Computed values

[r2SCAN meta-GGA] bare Ge(100) p(2x2) slab with tilted dimers, one impact of a neutral 25 eV Ar atom, straight down the normal, aimed 0.78 Å off the Ge atom sitting 3.0 Å below the top and 1.28 Å off the Ge atom sitting 4.4 Å below the top, slab at 0 K (remark: not checked against measurements; not converged with the k-mesh; one trajectory, not a mean): lasting change in total energy on going from the undisturbed target and free incident particle to the relaxed target plus any departed particles at rest = 2.22 eV
[DD-r²SCAN] monoclinic HfO₂, Hᵢ-Y_Hf pair, total magnetic moment 1 μB for q = -1 and 0 μB for q = -2, metastable configuration at q = -2 (remark: one charge is never the lowest (negative U); the pair isn't bound at some charges): transition level ε(-2/-1) measured from the VBM = 6.31 eV, transition level ε(-2/-1) measured down from the CBM = 0.27 eV